First-principles data

crystal & theory & remark & shortest I–Mo bond length between adsorbate and surface [Å] & longest I–Si bond in the adsorbed species [Å] \\
\hline
SiI3 adsorbed on Mo(110) & rev-vdW-DF2 & some starts fell apart, so it may be short-lived & 2.82 & 2.88 \\